[r²SCAN+rVV10] Ge₂TeI₂ (R3̄m): crystal density = 5.51 g/cm³, E_coh = 2.88 eV per atom